Mo(110), with half a layer of O in threefold hollows (2×1), surface Mo atom (bonded to 14 Mo; 3.4 Å below the surface's top heavy atom; one of 16 alike) by RPBE ΔSCF on r2SCAN+rVV10 geometries => EB(Mo 3d5/2) (EF = 0, calibrated to one experimental line) 227.99 eV, ΔEB(Mo 3d5/2) relative to the substrate line 0.09 eV